{"compound": "Ti8PdAs4Te8", "space_group": "R3m", "method": "DFT-r2SCAN", "shear modulus μ [GPa]": 18, "Young's modulus of elasticity [GPa]": 45}
{"compound": "PtNiKGe2", "space_group": "F222", "method": "DFT-r2SCAN", "enthalpy of formation [eV atom⁻¹]": -0.3}
{"compound": "orthorhombic ferric molybdate", "method": "r2SCAN+U", "calculated direct gap Eg^dir [eV]": 2.95}
{"compound": "V7FeAg7SrF48", "space_group": "C2/m", "method": "r2SCANh", "crystal density [g cm⁻³]": 4.21, "decomposition energy (negative if stable) [meV per atom]": 31}
{"compound": "NiBi2O4 (102) surface", "space_group": "P4/ncc", "system": "no spin", "method": "r2SCAN+U", "surface energy per unit area [J m⁻²]": 0.7}
{"compound": "Ba2(SO4)2·H2O", "space_group": "P21", "method": "a search for surface states (r2SCAN)", "calculated extent of occupied surface states into the band gap [eV]": 0.08}
{"compound": "dysprosium oxide", "space_group": "R-3m", "method": "DFT-PBEsol", "enthalpy of formation [eV atom⁻¹]": -3.6, "experimental value": "Dy2O3 (cubic, Ia-3): formation enthalpy = -1865.2 kJ/mol (298 K)"}
{"compound": "ZnBi2O4", "space_group": "P4/ncc", "method": "DFT-HSE06", "calculated direct gap Eg^dir [eV]": 3.55, "crystal density [g cm⁻³]": 8.17, "decomposition energy (negative if stable) [meV per atom]": 82}
{"compound": "Na2BiInTe4", "space_group": "R-3m", "method": "r2SCAN+rVV10", "enthalpy of formation [eV atom⁻¹]": -0.7}
{"compound": "ScSF (101) surface", "space_group": "P42/mmc", "method": "DFT-r2SCAN", "E_vac − E_VBM [eV]": 6.8}
{"compound": "LaAl3", "space_group": "Cmcm", "method": "DFT-r2SCAN", "crystal density [g cm⁻³]": 4.04, "decomposition energy (negative if stable) [meV per atom]": 9, "cohesive energy [eV atom⁻¹]": 4.15, "electronic DOS g(EF) [per eV per atom]": 0.22, "experimental value": "LaAl3 (P63/mmc): density = 4.12 g/cm³ (X-ray density)"}
{"compound": "Mo3Nb4Cs4O14", "space_group": "P-6", "method": "G0W0 with spin-orbit coupling", "calculated band gap [eV]": 1.9}